DFT results

With r2SCAN shifted to the HSE06 gap, we obtain for TlBiMg2O6 [R3] a n(0) of 2.22, an optical permittivity ε_opt of 4.93, an index of refraction at 589 nm of 2.44, a zero-frequency electronic birefringence Δn(0) of 0.094, a refractive-index anisotropy at 589 nm of 0.123 and a photon energy at which the direct absorption coefficient reaches 1 μm⁻¹ of 2.22 eV.
Calculations on KCaVBr6 [C2/c] with r2SCAN+U+rVV10 shifted to the HSE06 gap yield a n(0) of 1.79, an optical permittivity ε_opt of 3.21, an index of refraction at 589 nm of 1.84, a zero-frequency electronic birefringence Δn(0) of 0.017, a refractive-index anisotropy at 589 nm of 0.023 and an Abbe value of 18.